* GaB4As3Sb2 (space group R3m): hybrid DFT (HSE06) theoretical band gap E$_g$ 0.00 eV
* strontium trisulfide (space group P$\bar{4}$2$_1$m): DFT (LDA) enthalpy of formation -1.24 eV atom⁻¹